Simulation summary

formula, symmetry, theory, remark, formation energy [eV/atom]
Co₂Pt₅Sn, I4/mmm, r²SCAN, -, -0.24
BiO₂PSr₅, Cm, GGA-PBEsol, doubtful: two programs disagree under PBEsol, -1.74
Nb4MnRu, Pmmn, PET-OMat-S (machine-learned potential), -, -0.12
C₂FeO₆Pb, R3̄m, r²SCAN, -, -1.44
Mg3Cd2Zn3O8, Cm, SevenNet-0 (machine-learned potential), -, -1.78
FH₁₁Sc₄, Cm, AM05, doubtful: it includes the strain energy of another functional's geometry, -0.77
Al7P4Sb3, R3m, TPSS, doubtful: it includes the strain energy of another functional's geometry, -0.34
AgIr₆Ni, P4/mmm, PET-OMat-S (machine-learned potential), -, 0.28
C₉H₈BrNO, P1̄, r2SCAN+D3(BJ), doubtful: it includes the strain energy of another functional's geometry, -0.10
SrEuAg2Cu2Ge4, C222, SevenNet-0 (machine-learned potential), -, -0.37
Ag₂AsInSe₄, I4̄, HSE, -, -0.25
CaGaPt₂Zn, P4/nmm, r²SCAN, -, -0.89